Compound & System & Theory & Remark & Energy change on ligand uptake [eV] \\
\hline
amorphous HfOF2 model & reaction Hf(C2H5)2* + F* + C2H6(g) → Hf(C2H5)3* + HF(g) at a top Hf atom (originally bonded to 6 F), 1.39 nm² cell & r2SCAN+rVV10 & not checked against measurements; one site of one small amorphous model & 2.92 \\
fluorinated (-111) surface of monoclinic ZrO2 with 18.0 F atoms per nm² & reaction Zr(C2H5)3* + F* + C2H6(g) → Zr(C2H5)4* + HF(g) at a top Zr atom (originally bonded to 6 F; already out on the surface, 6.4 Å from its lattice site), in a rebuilt form of the surface, 1.33 nm² cell & r2SCAN+rVV10 & not checked against measurements; includes a rearrangement of the surface; the surface has many rebuilt forms, and lower ones may exist; the surface is metastable, as it has a lower form & 3.23 \\
(111) surface of BaF2 & reaction Ba* + F* + H2(g) → BaH* + HF(g) at a top Ba atom (originally bonded to 7 F), 1.48 nm² cell & r2SCAN+rVV10 & not checked against measurements & 2.51 \\
(110) surface of NiF2 & reaction Ni(NH3)* + NH3(g) → Ni(NH3)2* at a top Ni atom (originally bonded to 5 F), 1.20 nm² cell & RPBE//r2SCAN+rVV10 & not checked against measurements & 0.01 \\
β-PbF2(111) & reaction Pb(HCOO)* + F* + HCOOH(g) → Pb(HCOO)2* + HF(g) at a top Pb atom (originally bonded to 7 F), 1.35 nm² cell & HSE06-D3(BJ)//r2SCAN+rVV10 & not checked against measurements; may include a rearrangement of the surface & 0.03 \\
(10-10) surface of LaCl3 & reaction La(dmae)* + Cl* + Hdmae(g) → La(dmae)2* + HCl(g) (dmae = 2-dimethylaminoethoxide) at a top La atom (originally bonded to 8 Cl), 1.96 nm² cell & r2SCAN+rVV10 & not checked against measurements & 0.02 \\
CoCl2(10-14) & reaction Co(NMe2)* + Cl* + HNMe2(g) → Co(NMe2)2* + HCl(g) at a top Co atom (originally bonded to 5 Cl), 1.49 nm² cell & r2SCAN+rVV10 & not checked against measurements & 0.84 \\
GaF3(01-12) slab at its fivefold-coordinated site & reaction Ga(SCH3)2* + F* + CH3SH(g) → Ga(SCH3)3* + HF(g) at a top Ga atom (originally bonded to 5 F), 2.01 nm² cell & ωB97M-V//r2SCAN+rVV10 & not checked against measurements; a state may be metastable & 0.79 \\